O12 Pa3 Rb2 U1 [#166] was studied in DFT (r2SCAN), where its formation energy from the elements equals -3.24 eV per atom.